Simulation summary

We ran PBEsol on the densely packed step exposing a triangular microfacet (step B) on the (111) facet of cobalt metal (Co) (Fm-3m, #225) (vicinal model: unreconstructed (775), single-height steps, terrace width = 13.4 Å) and found that its reduction in step energy per period due to relaxation is 36 meV, its total coordination deficit per step period relative to the terraces (r_cut = 2.94 Å) is 2, its period along the step edge is 2.45 Å and its step height is 2.00 Å.